Calculated properties

Compound  Symmetry  Case  Method  Remark  Result
polar dissociation of an isolated SiH$_{2}$F$_{2}$ molecule to SiHF$_{2}$⁺ and H⁻ by electron impact  -  -  B2GP-PLYP-D3(BJ)//ωB97X-D3(BJ)  not checked against measurements  0 K thermochemical limit for the reaction 11.85 eV
monoclinic (P21/c) HfO2 with N on 3.12% of the anion sites and F on 3.12% of the anion sites  -  stress-free, Hf32O60N2F2 cell  r2SCAN+rVV10  not checked against measurements  isotropic aggregate bulk modulus, (K$_{V}$ + K$_{R}$)/2 207 GPa; Hill average of the shear modulus, μ$_{H}$ 104 GPa
gas-phase reaction SnCl2(NMe2)2 → SnCl(NMe2)2 + Cl  -  -  a collision-limit estimate on PBE0-D3(BJ)  not checked against measurements  log₁₀ of the upper-bound high-pressure-limit rate coefficient in s⁻¹ at 200 °C -20.4; log₁₀ of the upper-bound high-pressure-limit rate coefficient in s⁻¹ at 300 °C -13.7; log₁₀ of the upper-bound high-pressure-limit rate coefficient in s⁻¹ at 400 °C -9.0
bare m-HfO$_{2}$(001) surface  -  ordered monolayer of the phosphonic acid C4H11O3P (R-PO(OH)2 → RPO3H* + H*, R = butyl, H* on a surface anion), grafting density 2.53 molecules/nm², 2 per simulation cell  r2SCAN+rVV10 on rev-vdW-DF2 geometries  this kind of calculation missed its lab check; such changes were mostly too negative; protons moved, so the layer isn't quite the equation's product; includes a rearrangement of the surface  work function change upon coating (vacuum level shift, no band bending) -2.18 eV
clean a-InGaZnO$_{4}$ slab  -  Cl atom (bonded to Cl, and to Zn of the surface) of intact adsorbed Cl2, adsorbed at an areal density of 0.86/nm²  HSE06 ΔSCF on r2SCAN+rVV10 geometries  not checked against measurements; one small patch, and a learned potential made the glass; partly dissociated, with a bond stretched by over 18%; at best metastable, as a reacted form is lower  Cl 2p3/2 CLS vs. Cl-bonded Cl in gas-phase Cl$_{2}$ -3.32 eV
GaAs(110), with one OH on each top Ga and one H on each top As  -  etch step *Ga + *OH + HF(g) + H2O(g) → *Ga-F + H2O(g) + H2O(g) (HF turning OH into H2O, with H2O as the proton's relay), 1.35 nm² slab cell  r2SCAN+rVV10  not checked against measurements; a better way to the gas may need less; the surface is metastable, as it has a lower form  overall energy barrier, desorption included (largest energy rise from any state to any later state) 1.54 eV
amorphous Al2O3 with 7.2 OH per nm²  -  MoO2Cl2 adsorbed on a full inhibitor layer of (dimethylamino)trimethylsilane (bound by SiMe3(NMe2) + H* → SiC3H9* + C2H7N; 2.7 per nm²), less one molecule per cell,, 1.11 nm² cell  transition-state theory on r2SCAN+rVV10  not checked against measurements; one patch of a glass that a learned potential made; the slab has a lower form; with estimated vibrations  Arrhenius activation energy E$_{a}$,des for desorption of the intact molecule, T = 400 °C 1.44 eV; log₁₀ of the Arrhenius prefactor for desorption of the intact molecule, in s⁻¹, at 400 °C 17.3; decadic logarithm of the molecular desorption rate constant in s⁻¹ at 250 °C 3.5; decadic logarithm of the molecular desorption rate constant in s⁻¹ at 400 °C 6.6; decadic logarithm of the molecular desorption rate constant in s⁻¹ at 550 °C 8.5
Cu(111) (clean surface)  -  reaction [I]* + Hf(NMe2)4 → NMe2* + [I]Hf(NMe2)3 (Hf(NMe2)4 = tetrakis(dimethylamido)hafnium) at a full inhibitor layer of iodoethane (bound by EtI → C2H5* + I*; 2.7 per nm²), in-plane cell area 1.48 nm²  rev-vdW-DF2//r2SCAN+rVV10  not checked against measurements; from a constrained structure, not a true saddle  energy of the transition state with respect to the separated reactants 0.92 eV; surface reaction barrier starting from the adsorbed state 1.55 eV
H atom loss from gaseous RuH$_{2}$F to form RuHF  -  -  CCSD(T)//ωB97X-D3(BJ)  not checked against measurements; a species has a lower, rearranged form; a ground state's spin is unsure  bond dissociation energy (BDE) at 0 K 2.29 eV
alpha-quartz SiO$_{2}$  -  ($\mathrm{As_{Si}}$ + $\mathrm{O_{i}}$) complex, charge 0, spin 1/2, about C1 symmetry, nucleus: Si with 4 O at 1.60 to 1.61 Å, 3.57 Å from the atom with the most spin  r2SCAN on HSE06 geometries  -  integrated spin magnetization in the atom's Voronoi volume 0.000 electrons
β-phase Si$_{3}$N$_{4}$(0001) with surface group densities of 6.0 nm⁻² (NH$_{2}$) and 6.0 nm⁻² (NH)  -  reaction N-H* + Hf(NMe2)4 → N-Hf(NMe2)3* + HNMe2 (first ligand exchange), in-plane supercell area 1.50 nm²  ωB97M-V//r2SCAN+rVV10  not checked against measurements  E$_{ads}$ before reaction (negative = bound) -0.96 eV; energy of the separated products relative to the separated reactants -0.79 eV; energy of reaction from isolated reactants to adsorbed products, before any product desorbs -0.90 eV; desorption energy of the gaseous product 0.10 eV
amorphous In-Ga-Zn oxide (In:Ga:Zn = 1:1:4)  -  O atom (bonded to 3 In; to 3 In and 1 Zn without the defect; 2.95 Å from the defect) at interstitial H (charge +1; as a hydroxyl; nearest metals In at 2.5 Å, Zn at 2.5 Å, Zn at 2.5 Å, Zn at 2.7 Å and In at 2.8 Å)  HSE06 on r2SCAN geometries  such values missed their lab check; a learned potential made the glass; includes a lasting rearrangement of the glass  C_Q(¹⁷O) 4.31 MHz
CH$_{3}$C(CH)OH* → CH$_{2}$C(CH)OH* + H* on Pt(111)  -  -  rev-vdW-DF2  this method missed its lab check  E$_{a}$ from the adsorbed reactant 0.89 eV
CuAl$_{2}$  I4/mcm  phosphorus diffusing interstitially  DFT-r2SCAN  not checked against measurements  activation energy for migration along [001] neglecting zero-point energy 0.50 eV; ZPE-corrected diffusion barrier along [001] 0.48 eV
gaseous 4-FC6H4NH2  -  name: 4-fluoroaniline  ωB97M-V//ωB97X-D3(BJ)  -  vertical ionization energy 7.97 eV; first adiabatic ionization energy 7.57 eV
gaseous Rh(MeCp)2  -  name: bis(methylcyclopentadienyl)rhodium  r2SCAN-D4//ωB97X-D3(BJ)  not checked against measurements  vertical ionization energy 4.69 eV; first adiabatic ionization energy 4.53 eV
SiH$_{2}$I$_{2}$ adsorption on Si(100)-2×1 with a single Cl on each atom of every dimer  -  adsorbed as the whole molecule, 0.85 per square nanometre  RPBE-D3//r2SCAN+rVV10  not checked against measurements; at best metastable, as a reacted form is lower in r2SCAN+rVV10  electronic adsorption energy ΔE$_{ads}$, exothermic negative -0.31 eV
neutral Ru atom interacting with a neutral In atom in vacuum  -  lowest electronic state found, unrestricted calculation  scalar-relativistic r2SCAN  -  expectation value of the S² operator with the atoms 0.35 Å apart 3.78; expectation value of the S² operator with the atoms 0.4 Å apart 3.86; expectation value of the S² operator with the atoms 0.45 Å apart 8.78; expectation value of the S² operator with the atoms 0.5 Å apart 8.78; expectation value of the S² operator with the atoms 0.6 Å apart 0.75; expectation value of the S² operator with the atoms 0.7 Å apart 0.75
bare Ru(0001) slab  -  Ga atom (bonded to 3 Cl, and to 3 Ru of the surface) of intact adsorbed GaCl3, adsorbed at an areal density of 0.99/nm²  r2SCAN+rVV10  at best metastable, as a reacted form is lower  Ga–Cl bond length 2.25 angstrom; shortest adsorbate–surface Ga–Ru distance 2.54 angstrom; longest Ga–Ru(surf) bond length 2.55 angstrom; z − z(top heavy atom of the adsorbate-free surface) 2.0 angstrom
CaSi  Cmcm  point defect $\mathrm{C_{Si}}$  RPBE + defect scattering theory  not checked against measurements  average residual resistivity per at.% over crystal directions, dilute limit 13.0 μΩ cm per at.%
entrance-channel complex for gas-phase MoOCl$_{4}$ + Si(OH)$_{2}$(OSiH$_{3}$)$_{2}$ → MoO(OSi(OH)(OSiH$_{3}$)$_{2}$)Cl$_{3}$ + HCl  -  singlet; second reactant: a molecular model of a geminal silanol; surface modeled: silica  r2SCAN-D4//ωB97X-D3(BJ)  not checked against measurements  relative enthalpy at 298 K (vs. separated reactants) -62.8 kJ mol⁻¹
Hacac adsorbed on Al-terminated RuAl(100)  -  Hacac: acetylacetone (enol)  rev-vdW-DF2  some starts fell apart, so it may be short-lived  minimum adsorbate–surface O–Al distance 1.87 angstrom; minimum adsorbate–surface C–Al distance 2.11 angstrom; largest C-C bond length inside the adsorbate 1.52 angstrom; r$_{max}$(C–O), adsorbate-internal bonds 1.53 angstrom
NbC  Fm-3m  cobalt diffusion by exchange with a vacancy, on the Nb sublattice, in a pair with one Nb vacancy  PBEsol on r2SCAN geometries  not checked against measurements; the ideal crystal is unstable in this method  vacancy–solute binding energy, positive for attraction 0.01 eV
TiN (100), bare  -  tricarbonyl(trimethylenemethane)ruthenium adsorbed on a full inhibitor layer of butylamine (bound by BuNH2 → C4H10N* + ½ H2; 5.6 per nm²), less one molecule per cell,, 1.78 nm² surface unit cell, gas-phase pressure of 10 Pa  transition-state theory on optB88-vdW//r2SCAN+rVV10  not checked against measurements; its electronic state is in doubt; with estimated vibrations  log10 of the fractional coverage of physisorbed or chemisorbed intact molecules in equilibrium with the gas at 250 °C, not counting reactions -5.6
β-Ga$_{2}$O$_{3}$  C2/m  ($\mathrm{C_{O}}$ + $\mathrm{Cl_{O}}$) complex, lowest-energy configuration for each charge state  DFT-r2SCAN  its two charges lie on unlike sites or axes; not checked against measurements  trap level E$_{t}$ − E$_{v}$ (+/−) 2.32 eV; dε(+1/-1)/dP, referenced to the VBM 14 meV/GPa; pressure coefficient of E$_{C}$ − ε(+1/-1) 31 meV/GPa
Cl-transfer step from adsorbed RhCl3 to the Rh(211) surface, RhCl3* → RhCl2* + Cl*  -  -  harmonic transition-state theory on r2SCAN+rVV10//rev-vdW-DF2  the same calculation in rev-vdW-DF2 missed its lab check on barriers; it probably has a faster way to split; the slab's lower magnetic state isn't used  log₁₀ of the forward rate constant k$_{f}$ (s⁻¹) at 200 °C 12.2; log₁₀ of the forward rate constant k$_{f}$ (s⁻¹) at 300 °C 12.3; log₁₀ of the forward rate constant k$_{f}$ (s⁻¹) at 400 °C 12.3; log10(k$_{rev}$/s⁻¹) at 300 °C, per site at unit coverages 8.1; common logarithm of the reaction probability per molecule striking the surface from the gas at 300 °C 0.0
H-saturated Ge(100)-2×1 (two H per dimer, one on each Ge)  -  band of the antisymmetric C-H stretch of CH3 bonded to N (6 modes per cell) at the reacting site after the step Ge-H* + Hf(NEtMe)4 → Ge-Hf(NEtMe)3* + HNEtMe, 1.3 nm² per periodic cell  DFT-PBEsol  the product may have lower forms  average bond length for the stretching mode 1.112 angstrom
the aqueous conversion of [Ru(NH2OH)(H2O)5]³⁺ (octahedral, doublet, ligand bound by 1 amine N, protonated at O on N) to [Ru(NH2OH)(H2O)5]³⁺ (octahedral, doublet, ligand bound by 1 O on N, protonated at amine N)  -  ligand, in any protonation state: hydroxylamine  ωB97M-V/SMD//B3LYP-D4 with no outer waters  not checked against measurements  standard Gibbs energy change at 25 °C 0.5 kJ mol⁻¹
Hf$_{0.5}$Zr$_{0.5}$O$_{2}$ (polar orthorhombic Pca2₁) doped with Er on 18.8% of the cation sublattice and charge-balanced by vacancies on 4.69% of O sites  -  unstressed, disorder represented by a single Hf$_{13}$Zr$_{13}$Er$_{6}$O$_{61}$ quasirandom cell  r2SCAN+rVV10  not checked against measurements; the polar phase is strongly distorted; a more distorted form of the stress-free polar phase is lower  lattice constant a 5.236 angstrom; lattice constant b 5.117 angstrom; cell length c 5.121 angstrom
YPdGa2  Cmcm  r2SCAN structure, axes a < c < b  LAK  -  ballistic conductance per unit area across the (001) plane 0.454 ×10¹⁵ S/m²; ballistic conductance per unit area across the (100) plane 0.505 ×10¹⁵ S/m²; ballistic conductance per unit area across the (010) plane 0.428 ×10¹⁵ S/m²; ballistic conductance per unit area across the (110) plane 0.493 ×10¹⁵ S/m²; ballistic conductance per unit area across the (101) plane 0.500 ×10¹⁵ S/m²; ballistic conductance per unit area across the (011) plane 0.476 ×10¹⁵ S/m²
zinc blende Si$_{0.5}$Ge$_{0.5}$  -  point defect $\mathrm{B_{i}}$, ordered-alloy cell, spin magnetization 0 μB with defect charge +1 and 1 μB with defect charge 0, defect charge +1 taken in a metastable atomic arrangement  HSE06 + one-dimensional multiphonon theory  one charge is never the lowest (negative U); from an extrapolated curve; such values missed their lab check badly, and real capture can be far faster  direct NMP hole capture cross section, 300 K, charge state 0 7.5e-17 cm²; direct NMP hole capture cross section, 150 K, charge state 0 4.7e-18 cm²; direct NMP hole capture cross section, 450 K, charge state 0 2e-16 cm²; hole capture coefficient C$_{p}$ at 300 K by direct multiphonon capture, initial charge state 0 1.3e-09 cm³/s; thermal activation energy of σ$_{p}$ near 300 K, hole capture by the defect in charge state 0 0.08 eV
anatase TiO2 with 1 Sc for Ti and 1 P for Ti in 8 formula units  -  lowest arrangement found, stress-free, space group Cm  r2SCAN+rVV10  not checked against measurements  maximum displacement d$_{max}$ of O from its ideal site 0.66 angstrom